Computed values

* heavily Cl-doped α-Ga<sub>2</sub>O<sub>3</sub> (R-3c), [Cl] = 6.5×10²⁰ cm⁻³ (1.04% of O sites), periodic array of neutral dopants, at the undoped r2SCAN lattice, no spin-orbit coupling: LAK on r2SCAN geometries (remark: not checked against measurements) number of free electrons donated by each dopant atom 1
* amorphous Ta2O5 between TiN(001) electrodes with 5.2 more O per nm², O atom (bonded to 2 Ta at 1.90 to 2.05 Å with an angle of 130°; 1.8 Å from the defect's centre; 3.2 Å into the amorphous Ta2O5 from the electrode's outer plane) at an O vacancy (1.9 Å into the amorphous Ta2O5 from the electrode's outer plane) in a stack: PBEsol ΔSCF on r2SCAN geometries (remark: atoms' shifts narrowly missed their lab check; one small model of the interface; a lower structure may be missing; the oxide's binding energies are probably too high) O 1s core-electron binding energy (CEBE) from the Fermi level, with one-line calibration to experiment 530.21 eV
* BaTiO<sub>3</sub> (No. 99), tetragonal perovskite structure, in shear on (010) along [101], other stresses relaxed: RPBE (remark: not checked against measurements; in r2SCAN the structure is unstable, or nearly so, even before it's strained; the structure may change to another form before the highest stress; the functionals may not fail in the same way; earlier instabilities weren't tested) shear strain (engineering) at peak stress 35 %
* bixbyite Y<sub>2</sub>O<sub>3</sub>, pair made of Ca at the Y position and Zr at the Y position, charge +1, spin 1/2, on the Y site with 6 O at a mean 2.28 Å and the Y site with 6 O at a mean 2.28 Å, about C1 symmetry, nucleus: O with 4 Y at 2.26 to 2.35 Å, 2.83 Å from the atom with the most spin: HSE06 hybrid DFT p-orbital spin population in the atom's PAW sphere 0.062 electrons
* GaAl3P4 (P-43m), In on Ga's site, an ordered alloy: HSE06 hybrid DFT only thermodynamically stable charge state 0.00 e
* a single Co adatom on Ta(110) with Pt in a quarter of its top layer: r2SCAN+rVV10 (remark: the added element's arrangement is assumed) nearest Ta neighbor distance in the transition-state geometry of the most favorable hop 2.40 angstrom, transition-state height above the clean surface's topmost atom, for the lowest-barrier hop 1.90 angstrom, QTAIM (Bader) charge at the saddle point of the lowest-barrier hop -0.37 e, Hirshfeld spin moment (absolute value) of the diffusing adatom at the top of the lowest hopping barrier 1.85 μB
* a-InGaO (In:Ga = 1:1), O atom (bonded to 2 In and 1 Ga; 2.95 Å from the defect) at an O vacancy (charge +2; the missing O was bonded to 3 In and 1 Ga; nearest metals In at 2.3 Å, Ga at 2.4 Å, In at 2.6 Å, In at 2.8 Å and In at 3.8 Å): r2SCAN meta-GGA (remark: such values missed their lab check; a learned potential made the glass) ¹⁷O quadrupole coupling C_Q (eQV_zz/h) 5.57 MHz, η (EFG) 0.58
* La at the Σ5 (210)[001] symmetric tilt grain boundary in bcc Mo, one solute atom per 0.89 nm²: r2SCAN meta-GGA (remark: only its sign was checked against measurements) effect of solute on work of separation, per solute atom, Rice-Wang (positive = cohesion-enhancing, negative = embrittling), ground-state solute site on either fracture surface -3.42 eV, work of separation with solute minus that without, per area (solute at the most stable site of either fracture surface) -0.62 J m⁻²
* isolated Pd adatom at the B-type step (triangular microfacet) on Ir(111): r2SCAN+rVV10 (remark: this method missed its lab check on barriers) step-edge diffusion barrier (hopping along the step's foot) 0.652 eV
* amorphous indium germanium oxide (In:Ge = 5:1 in atomic ratio) with interstitial hydrogen, 155-atom sample no. 6: r2SCAN + transition-state theory (remark: a learned potential made the glass; the activation energy is too high, to judge by measurements on In-Ga-Zn oxides) Arrhenius E<sub>a</sub> of defect diffusivity D, charge +1, 100–400 °C 0.98 eV, log10 of the diffusion prefactor in cm²/s (charge +1, 100 to 400 °C) -3.2
* bare (100) face of TiN, F atom (in C4F5; bonded to C; one of 4 alike) of reacted hexafluorobutadiene (split into C4F5 (on Ti) and F (on Ti)), coverage 0.86 per nm²: r2SCAN ΔSCF on r2SCAN+rVV10 geometries (remark: not checked against measurements; other products may be lower; the hole is probably overscreened in this small cell; a charge-transfer final state, so the main line may lie higher) E<sub>B</sub>(F 1s) plus adsorbate-free surface work function, minus E<sub>B</sub> of F bonded to C in gaseous C<sub>4</sub>F<sub>6</sub> (F–C 1.31 Å) -3.38 eV, final-state (screening) part of the F 1s shift (relative to F bonded to C in gaseous C4F6, F-C 1.31 Å, after adding the adsorbate-free surface's work function) -1.56 eV
* restructured fluorinated hexagonal-La<sub>2</sub>O<sub>3</sub>(0001) slab with F, after HF adsorption at 5.0 per nm², reaction HF(g) → HF(surface, split or whole), 1.20 nm² cell: rev-vdW-DF2//r2SCAN+rVV10 (remark: not checked against measurements; a rebuilt layer, which a real surface needn't reach) mean energy change of the reaction on going from zero to this coverage -1.52 eV, avg. reaction energy, initial coverage 3.3 nm⁻², final coverage as stated -1.82 eV
* adsorbate-free Ni(111) surface, ordered monolayer of the thiol C6HF5S (R-SH → RS* + ½ H2, R = pentafluorophenyl), 2.75 molecules per nm², 1 per cell: rev-vdW-DF2 (remark: this kind of calculation missed its lab check; a lower structure may have been missed) monolayer thickness d between the uppermost atoms of the uncoated substrate and of the molecules, neglecting H 5.5 angstrom
* otherwise H-terminated diamond (110) surface, reaction NH3(g) → NH2* + H* (dissociative adsorption) at two bonded surface atoms (bare C and bare C), 1.07 nm² cell: rev-vdW-DF2//r2SCAN+rVV10 (remark: not checked against measurements) adsorption energy before reaction (negative if bound) -0.23 eV, product energy referenced to the separated reactants -1.87 eV
* ordered Hf<sub>0.5</sub>Zr<sub>0.5</sub>O<sub>2</sub> (No. 7), pair made of Sr at the Hf position and W at the Hf position, polar orthorhombic phase, Hf and Zr in alternate (001) planes, charge -2, spin 1, about C1 symmetry, nucleus: Zr with 7 O at 2.04 to 2.25 Å, 3.43 Å from the atom with the most spin: r2SCAN on HSE06 geometries (remark: hardly checked against measurements for such a metal; the isotropic part lacks core polarization; in a test radical the isotropic part was over 25% off the all-electron value) axial hyperfine parameter b of ⁹¹Zr (defined by A∥ = a + 2b) 0.27 MHz
* Sb<sub>2</sub>Te<sub>3</sub>, Te PKA, tetradymite structure, bonded to 3 Sb, 140-atom cell at 0 K, at r2SCAN+rVV10's lattice, kicked along [-0.48 1 -0.52 -0.01], 46° from pointing at a bonded neighbour, on a line that passes 0.2 Å from the Te atom 4.3 Å ahead, one trajectory after a recoil of 14.3 eV: PBEsol on r2SCAN geometries (remark: not checked against measurements) maximum potential energy along the trajectory relative to the perfect crystal 8.72 eV